Computed values

RhScAs(001) slab [No. 62], 11.2 Å film by PET-MAD-S 1.6 (machine-learned potential) → γ_surf 1.85 J/m2
Ti5Se4(101) slab [No. 87], 12.9 Å film by r2SCAN+D3(BJ)-ATM → γ_surf 1.66 J/m2
AmRbO2F2(11-20) slab [No. 166], 8.5 Å film by PBEsol → γ_surf 0.36 J/m2
Al4InAs2Sb3(010) slab [No. 8], 6.4 Å film by SevenNet-0+D3(BJ) (machine-learned potential) → γ_surf 0.64 J/m2
Zn4Ag3Co(110) slab [No. 123], 8.0 Å film by PBEsol → γ_surf 1.39 J/m2
Ti8Si(100) slab [No. 139], 8.6 Å film by WC (remark: doubtful: it includes the strain energy of another functional's geometry) → γ_surf 2.31 J/m2
lithium superoxide(001) slab [No. 61], 3.7 Å film by PBEsol → γ_surf 0.31 J/m2
Au2PdTi(001) slab [No. 59], 9.9 Å film by r2SCAN → γ_surf 1.39 J/m2
CdSn3Se4 [P4/mmm], (110) surface, 11.8 Å film by HSE06 (remark: doubtful: it includes the strain energy of another functional's geometry) → γ_surf 0.07 J/m2
Rb2LiVS4 [Fddd], (010) surface, 13.0 Å film by HSE06 → γ_surf 0.20 J/m2
Co2Sr3O4Cl2(101) slab [No. 139], 3.8 Å film by r2SCAN → γ_surf 0.77 J/m2
Rh2PrSi2(100) slab [No. 139], 6.1 Å film by SevenNet-l3i5 (machine-learned potential) → γ_surf 1.45 J/m2